DFT results

DFT (r2SCAN) gives Pr2Fe2O3Se2 (I4/mmm) a total magnetic moment per atom of 1.33 μB per atom. HSE06+D3(BJ) predicts that SnBr2I2 (C2/c) (at 0.5 GPa) has a theoretical band-gap energy of 3.00 eV. HSE06@PBE predicts that ZrSnS2Se2 (P3m1) (+2.4% biaxial strain in the (0001) plane, other dimensions held) has a theoretical minimum direct band gap of 2.111 eV. DFT (LDA) predicts that Li2BaGeSTeSe2 (Cm) has a theoretical band-gap energy of 0.80 eV. hybrid DFT (HSE06) gives Sc4Hf2TlIn (P4/mmm) a theoretical band-gap energy of 0.00 eV. DFT (r2SCAN) predicts that Ni5Pd (P4/mmm) (no spin) has a unit-cell parameter a of 2.586 Å, a lattice parameter c of 10.05 Å, a ρ of 9.879 g/cm3 and an average distance from each atom to its closest neighbor of 2.441 Å. WC gives ZrMn6Ge6 (P6/mmm) (spins parallel) a total magnetic moment per atom of 0.93 μB per atom. DFT-PBEsol predicts that ZrRuFeGe (F-43m) has a B0 of 216 GPa. DFT (r2SCAN) gives Ti2AlCN2 (I4mm) (at 8 GPa) a DOS near EF (about ±0.4 eV) of 0.230 states/eV per atom. SOGGA predicts that Mo2ReS3Se3 (Cm) (remark: doubtful: it includes the strain energy of another functional's geometry) has a formation energy of -0.64 eV/atom. DFT (LDA) predicts that Ba2CoB2O6 (R-3m) (+3.6% biaxial strain in the (0001) plane) (remark: doubtful: the average over energy may be far from the value at the Fermi level itself, and can even change the other way) has a DOS near EF (about ±0.4 eV) of 0.346 states/eV per atom. MS-B86bl gives ErSeBr (Pmmn) (on the lattice of ErSeI) a total magnetic moment per atom of 1.00 μB per atom. DFT-PBEsol gives Ba4SbTe2Cl (I4/mmm) a Debye temperature derived from elastic moduli of 177.4 K. DFT-PBEsol predicts that Ba5Ga (P4/mmm) has a B0 of 11 GPa. DSH predicts that C20H18 (C2) has a theoretical band-gap energy of 5.38 eV. SevenNet-0 (machine-learned potential) gives Sr3Zn4Si2 (C2/m) (+2.25% biaxial strain in the (001) plane) a strain energy per atom of 4.743 meV/atom and an average of the two in-plane principal stresses (tension taken as positive) of 1.327 GPa.